Ga in place of Ti at the head-to-tail 90° domain wall on (101) in tetragonal PbTiO3, charge -1, defect at (0.5, 0.5, 0.5) of the non-polar parent's cell, one defect per 89 Å² of wall
functional: LDA on r²SCAN+rVV10 geometries
remark: not checked against measurements; the periodic cell distorts the wall's potential step; uncorrected for its images' field, which can attract the wall
binding energy to the wall (positive if they attract): 0.089 eV
size of its energy difference between the two domains: 0.003 eV

tetragonal PbTiO₃ with Fe replacing Ti at the 180° domain wall on (110), under SrTiO₃ epitaxial constraint on a and b, charge state -1, defect at (0.5, 0.5, 0.5) in paraelectric-cell coordinates, wall area per defect 91 Å²
functional: PBEsol on r²SCAN+rVV10 geometries
remark: not checked against measurements; uncorrected for its images' field, which can attract the wall
binding energy to the wall (positive if they attract): 0.017 eV
size of its energy difference between the two domains: 0.000 eV

proton bound to O at the head-to-tail 90° domain wall on (011) in polar orthorhombic (Pca21) Hf0.5Zr0.5O2, a twin that exchanges b and c, by the operation (a,c,b), cations ordered in planes that alternate along a, charge +1, defect at (0.25, 0.75, 0.75) of the non-polar parent's cell, 3-fold O site, one defect per 75 Å² of wall
functional: LDA on r²SCAN+rVV10 geometries
remark: not checked against measurements; the periodic cell distorts the wall's potential step; the wall slides freely from some places; the wall is held partway through a step, so it depends on the defects' spacing; uncorrected for its images' field, which can attract the wall
binding energy to the wall (positive if they attract): 0.312 eV